Calculated properties

When an O atom (bonded to 4 In at 2.22 to 2.62 Å) in amorphous In-Zn-O with In:Zn = 5:1 (pristine structure from quench run 7) is calculated with r2SCAN with semicore states (remark: such values missed their lab check; a learned potential made the glass; the sign means little, as η is near 1), the ¹⁷O QCC (C_Q) is -1.65 MHz. We ran LAK on r2SCAN geometries on an O atom (bonded to 2 In and 1 Ga at 1.85 to 2.11 Å) in amorphous In-Ga-O with In:Ga = 2:1 (pristine structure from quench run 6) (remark: such values missed their lab check; a learned potential made the glass) and found that its ¹⁷O QCC (C_Q) is 4.87 MHz. When an O atom (bonded to 1 In and 2 Ga; 3.27 Å from the defect) at interstitial H (charge -1; as a hydroxyl; nearest metals Ga at 2.3 Å, Zn at 2.6 Å, In at 2.7 Å, Ga at 2.7 Å and Ga at 3.0 Å) in amorphous In-Ga-Zn oxide (In:Ga:Zn = 3:2:1) is calculated with LAK on r2SCAN geometries (remark: such values missed their lab check; a learned potential made the glass; it may ionize in a larger cell; metals trap two of the electrons, and in HSE06 such forms are almost never as stable as charge +1), the ¹⁷O QCC (C_Q) is 4.87 MHz. We ran r2SCAN meta-GGA on an O atom (bonded to 2 In and 1 Ga; 3.80 Å from the defect) at an O vacancy with one H 3.9 Å away (charge -1; as H on metal; the missing O was bonded to 1 In, 2 Ga and 1 Zn; the metals nearest to the vacant site are Ga at 1.8 Å, In at 2.0 Å, In at 2.2 Å, Zn at 2.5 Å and In at 3.2 Å) in a-InGaZnO (In:Ga:Zn = 1:2:1) (remark: such values missed their lab check; a learned potential made the glass; the structure isn't a minimum in HSE06; metals trap two of the electrons, and in HSE06 such forms are almost never as stable as charge +1) and found that its ¹⁷O QCC (C_Q) is 4.22 MHz and its asymmetry η$_Q$ of the quadrupole coupling tensor is 0.85. When an O atom (bonded to 1 In and 2 Ga; 3.54 Å from the defect) at interstitial H (charge -1; as a hydroxyl; nearest metals Ga at 2.5 Å, In at 2.7 Å, Ga at 2.7 Å, Ga at 2.9 Å and Ga at 2.9 Å) in amorphous In-Ga-O with In:Ga = 1:5 is calculated with LAK on r2SCAN geometries (remark: such values missed their lab check; a learned potential made the glass; metals trap two of the electrons, and in HSE06 such forms are almost never as stable as charge +1), the ¹⁷O QCC (C_Q) is 5.35 MHz. When an O atom (bonded to 3 In at 2.01 to 2.11 Å) in amorphous In-Ga-O with In:Ga = 3:1 (pristine structure from quench run 7) is calculated with LAK on r2SCAN geometries (remark: such values missed their lab check; a learned potential made the glass), the ¹⁷O QCC (C_Q) is 5.20 MHz. We ran HSE06 on r2SCAN geometries on an O atom (bonded to 2 Ga and 1 Zn; 3.84 Å from the defect) at an O vacancy holding two H (charge +2; as one H on metal and a hydroxyl; the missing O was bonded to 3 Ga; nearest metals Ga at 1.8 Å, Ga at 2.0 Å, Ga at 2.2 Å, Ga at 3.1 Å and Zn at 3.6 Å) in amorphous Ga-Zn oxide (Ga:Zn = 5:1) (remark: such values missed their lab check; a learned potential made the glass) and found that its ¹⁷O QCC (C_Q) is 5.48 MHz. When an O atom (bonded to 2 Ga and 1 Zn; 3.12 Å from the defect) at an O vacancy holding two H (charge 0; as two H on metals; the missing O was bonded to 2 Ga and 1 Zn; nearest metals Ga at 1.7 Å, Ga at 2.0 Å, Zn at 2.4 Å, Zn at 3.0 Å and Zn at 3.3 Å) in amorphous Ga-Zn oxide (Ga:Zn = 1:1) is calculated with HSE06 on r2SCAN geometries (remark: such values missed their lab check; a learned potential made the glass), the ¹⁷O QCC (C_Q) is 5.39 MHz.